First-principles data

| Formula | Space group | System | Method | Remark | Result |
|---|---|---|---|---|---|
| cubic Co5 Ti1 | F-43m | biaxially strained by +1.5% in the (001) plane | DFT-LDA | - | N(E) within ~0.2 eV of EF 1.379 states/eV per atom; spin polarization around the Fermi energy -61.39 %; highest spin magnetic moment among all atomic sites 1.637 Bohr magnetons; magnetocrystalline anisotropy energy (positive for an easy axis) -0.015 meV/atom; MAE per unit volume (positive for easy-axis anisotropy) -0.222 MJ/m³; orbital magnetic moment of the most magnetic element 0.062 Bohr magnetons |
| Hf2Ir2Co2InPb | P-4m2 | on the lattice of Hf2Ir2Co2InGa | r2SCAN meta-GGA | - | N(E) within ~0.2 eV of EF 0.634 states/eV per atom |
| tetragonal Ga4 Pd3 Sr2 Zn1 | P-4m2 | - | GGA-PBEsol | - | N(E) within ~0.2 eV of EF 0.533 states/eV per atom; shear modulus (VRH average) 19.84 GPa; VRH Young's modulus 55.11 GPa; C11 119.9 GPa; C12 45.98 GPa; C13 77.73 GPa |
| molybdenum | - | uniaxial strain ∥ [001]: +2.4%, transverse dimensions constant | r2SCAN+rVV10 | - | N(E) within ~0.2 eV of EF 0.575 states/eV per atom; average electron speed at the Fermi level 8.194 10⁵ m/s; uniaxial tensile stress (negative in compression) 11.22 GPa |
| orthorhombic Ni3 O4 | Cmmm | biaxially strained by +1.5% in the (001) plane | GGA-PBEsol | - | N(E) within ~0.2 eV of EF 0.681 states/eV per atom; E_strained − E_unstrained 2.680 meV/atom; ⟨σ∥⟩ (tension positive) 3.411 GPa |
| BaNiGa2 | Cmcm | +3.38% shear strain between [001] and [010] | DFT-LDA | - | N(E) within ~0.2 eV of EF 0.597 states/eV per atom |
| monoclinic Ag1 Bi2 Sn1 Te4 | P2/m | 2 GPa | MS1 | doubtful | N(E) within ~0.2 eV of EF 0.549 states/eV per atom |
| tetragonal Fe1 Ir2 Zn1 | P4/mmm | - | vdW-DF-cx | not the ground state | N(E) within ~0.2 eV of EF 0.916 states/eV per atom; average electron speed at the Fermi level 3.795 10⁵ m/s; spin polarization around the Fermi energy 20.43 %; highest spin magnetic moment among all atomic sites 1.713 Bohr magnetons |